Computed values

- a-Si₃N₄ with an areal density of 4.3 per nm² for NH₂ and 4.3 per nm² for NH, reaction N-H* + HfCp(NMe2)3 → N-Hf(C5H5)(NMe2)2* + HNMe2 (HfCp(NMe2)3 = (cyclopentadienyl)tris(dimethylamido)hafnium) at a full inhibitor layer of 1,2,4-triazole (bound by triazole + NH2* → C2H2N3* + NH3; 3.4 per nm²), 10 Pa gas pressure, 1.16 nm² cell: transition-state theory on r2SCAN+rVV10 (remark: not checked against measurements; an unconfirmed saddle; its edge-sharing tetrahedra may be unusually reactive; one patch of a glass that a learned potential made; the slab has a lower form; with estimated vibrations) Arrhenius parameter E_a for the rate constant from the adsorbed state at 250 °C 0.61 eV, log10 A (s⁻¹), reaction from the adsorbed state, 250 °C 13.1, log10(k/s⁻¹) from the adsorbed state at 250 °C 7.2, log10 of the reactive sticking coefficient at 250 °C -6.1
- amorphous Al₂O₃ surface bearing 7.2 OH groups per nm², reaction C6H5S* + H2 → PhSH + H* at a full inhibitor layer of benzenethiol (bound by PhSH + OH* → C6H5S* + H2O; 2.7 per nm²), 10 Pa gas pressure, 1.11 nm² cell: transition-state theory on rev-vdW-DF2//r2SCAN+rVV10 (remark: r2SCAN+rVV10 missed its lab check on layers' densities and losses; a higher saddle may lie on the way; includes a surface proton's move; one patch of a glass that a learned potential made; other bonds change too; the reference surface relaxed to a lower form; the slab has a lower form) Arrhenius parameter E_a for the rate constant from the adsorbed state at 250 °C 1.33 eV, log10(k/s⁻¹) from the adsorbed state at 250 °C -1.8
- methylated amorphous SiO₂ with 2.8 Si-CH₃/nm² and 1.4 OH/nm² (model of SiOCH), reaction OH* + phenol → OPh* + H2O, 10 Pa gas pressure, 1.45 nm² cell: transition-state theory on HSE06-D3(BJ)//r2SCAN+rVV10 (remark: r2SCAN+rVV10 missed its lab check on sticking probabilities; one patch of a glass that a learned potential made; the slab may have a lower form; with estimated vibrations) Arrhenius parameter E_a for the rate constant from the adsorbed state at 250 °C 1.47 eV, log10(k/s⁻¹) from the adsorbed state at 250 °C -2.4, lg(k_rev/s⁻¹), T = 250 °C 0.9, log10 of the reactive sticking coefficient at 250 °C -11.9
- clean Ru(0001) surface, reaction C5H7O2* + NH3 → Hacac + NH2* at a full inhibitor layer of acetylacetone (enol) (bound by Hacac → C5H7O2* + ½ H2; 2.5 per nm²), 10 Pa gas pressure, 1.57 nm² cell: transition-state theory on rev-vdW-DF2//r2SCAN+rVV10 (remark: r2SCAN+rVV10 missed its lab check on layers' densities and losses; a higher saddle may lie on the way) Arrhenius parameter E_a for the rate constant from the adsorbed state at 250 °C 1.23 eV, log10(k/s⁻¹) from the adsorbed state at 250 °C 1.9, lg(k_rev/s⁻¹), T = 250 °C 6.7, log10 of the reactive sticking coefficient at 250 °C -10.2
- clean W(110) surface, reaction Mo(NMe2)4 → C8H23MoN4* + H* (by C-H scission; Mo(NMe2)4 = tetrakis(dimethylamido)molybdenum) at a full inhibitor layer of bis(dimethylamino)dimethylsilane (bound by SiMe2(NMe2)2 → SiC4H12N* + C2H6N*; 1.3 per nm²), 10 Pa gas pressure, 1.48 nm² cell: transition-state theory on optB88-vdW//r2SCAN+rVV10 (remark: not checked against measurements; with estimated vibrations) Arrhenius parameter E_a for the rate constant from the adsorbed state at 250 °C 1.69 eV, log10(k/s⁻¹) from the adsorbed state at 250 °C -7.6, lg(k_rev/s⁻¹), T = 250 °C 4.6, log10 of the reactive sticking coefficient at 250 °C -19.3
- clean Mo(110) surface, reaction Ru(C6H6)(chd) → C12H13Ru* + H* (by C-H scission; Ru(C6H6)(chd) = (benzene)(1,3-cyclohexadiene)ruthenium), 10 Pa gas pressure, 1.12 nm² cell: transition-state theory on rev-vdW-DF2//r2SCAN+rVV10 (remark: this method missed its lab check on sticking probabilities; crowded by its periodic images; the adsorbed molecule has a nearly broken bond) Arrhenius parameter E_a for the rate constant from the adsorbed state at 250 °C 1.23 eV, log10(k/s⁻¹) from the adsorbed state at 250 °C 1.1
- clean Cu(111) surface, reaction EtSH → SEt* + H* (by S-H scission; EtSH = ethanethiol), 10 Pa gas pressure, 0.88 nm² cell: transition-state theory on rev-vdW-DF2//r2SCAN+rVV10 (remark: this method missed its lab check on sticking probabilities) Arrhenius parameter E_a for the rate constant from the adsorbed state at 250 °C 0.34 eV, log10(k/s⁻¹) from the adsorbed state at 250 °C 9.7, lg(k_rev/s⁻¹), T = 250 °C 4.3, log10 of the reactive sticking coefficient at 250 °C -0.6
- amorphous HfO₂ surface bearing 6.7 OH groups per nm², reaction O-H* + Hf(NMe2)4 → O-Hf(NMe2)3* + HNMe2 (Hf(NMe2)4 = tetrakis(dimethylamido)hafnium) at a full inhibitor layer of methoxytrimethylsilane (bound by SiMe3(OMe) + H* → SiC3H9* + CH4O; 2.5 per nm²), 10 Pa gas pressure, 1.19 nm² cell: transition-state theory on rev-vdW-DF2//r2SCAN+rVV10 (remark: not checked against measurements; a surface atom is drawn up, over an unknown barrier; one patch of a glass that a learned potential made; the top may be a constrained point on the way into the layer; with estimated vibrations) Arrhenius parameter E_a for the rate constant from the adsorbed state at 250 °C 1.52 eV, log10(k/s⁻¹) from the adsorbed state at 250 °C -4.9, lg(k_rev/s⁻¹), T = 250 °C 5.7, log10 of the reactive sticking coefficient at 250 °C -18.3
- clean (100)-oriented TiN surface, reaction [Cl]* + Ru(EtCp)2 → EtCp* + [Cl]Ru(EtCp) (Ru(EtCp)2 = bis(ethylcyclopentadienyl)ruthenium) at a full inhibitor layer of chlorotrimethylsilane (bound by SiMe3Cl → SiC3H9* + Cl*; 2.2 per nm²), 10 Pa gas pressure, 1.78 nm² cell: transition-state theory on r2SCAN+rVV10 (remark: not checked against measurements; from a constrained structure, not a true saddle; the reference layer relaxed to a lower form; with estimated vibrations) Arrhenius parameter E_a for the rate constant from the adsorbed state at 250 °C 3.27 eV, log10 A (s⁻¹), reaction from the adsorbed state, 250 °C 13.5, log10(k/s⁻¹) from the adsorbed state at 250 °C -18.0, log10 of the reactive sticking coefficient at 250 °C -38.8
- amorphous MoO3 with 4.1 OH per nm² (a model of molybdenum's native oxide), reaction O-H* + MoO2Cl2 → O-MoO2Cl* + HCl at a full inhibitor layer of (dimethylamino)trimethylsilane (bound by SiMe3(NMe2) + H* → SiC3H9* + C2H7N; 2.7 per nm²), less one molecule per cell,, 1.46 nm² cell, gas at 10 Pa: transition-state theory on rev-vdW-DF2//r2SCAN+rVV10 (remark: not checked against measurements; from a constrained structure, not a true saddle; one patch of a glass that a learned potential made; with estimated vibrations) Arrhenius parameter E_a for the rate constant from the adsorbed state at 400 °C 0.73 eV, log10(k/s⁻¹) from the adsorbed state at 400 °C 7.8, log10 of the reactive sticking coefficient at 400 °C -5.0